compound & symmetry & system & functional & median heat-carrier speed in the most thermally conductive direction [km/s] & median phonon scattering time for heat-carrying modes in the direction of best heat conduction [ps] \\
\hline
MgMnMo2N4 & P2/c & at 600 K & r²SCAN & 3.1 & 2.9 \\